First-principles data

compound	symmetry	case	theory	remark	E(pair) − E(isolated defects) [eV]
In7GaGeP7	P1, No. 1	dopants far apart	PET-OMat-S+D3(BJ) (machine-learned potential)	-	0.171
Ti15Te10Br2	Cm	close pair	optPBE-vdW	doubtful: it includes the strain energy of another functional's geometry	0.020
Zr6Ni2Si5Ge	P1, No. 1	dopants far apart	r²SCAN	doubtful: the reference from which the result counts may be unsound	-0.003
Mg2Ag2Ga2Se5I	P1, No. 1	near configuration	PBEsol	doubtful	-0.452
In8BiAs9	Cm, No. 8	mid pair	SevenNet-0+D3(BJ) (machine-learned potential)	-	-0.032
W9Tl2Si16	C2	middle pair	SCAN+rVV10	doubtful: it includes the strain energy of another functional's geometry	-0.463
Cd5InHg2Zn4S12	P3m1, No. 156	dopants far apart	vdW-DF-cx	doubtful: it includes the strain energy of another functional's geometry	0.042
Mg5PbNb2Ir8	Fmm2, No. 42	near configuration	mBEEF	doubtful: it includes the strain energy of another functional's geometry	0.796
In3Ga2AlGeSb5	Fmm2, No. 42	dopants far apart	optB86b-vdW	doubtful: it includes the strain energy of another functional's geometry	-0.055
In7HgP4As4	P1, No. 1	near configuration	MACE-MPA-0+D3(BJ) (machine-learned potential)	doubtful: the cell, or its vacuum, may be too small for this result	0.312
Cd8PS5Te2	P1, No. 1	near configuration	r²SCAN	-	-0.265
ScAg5O9	P1, No. 1	dopants far apart	optB88-vdW	doubtful: it includes the strain energy of another functional's geometry	-0.126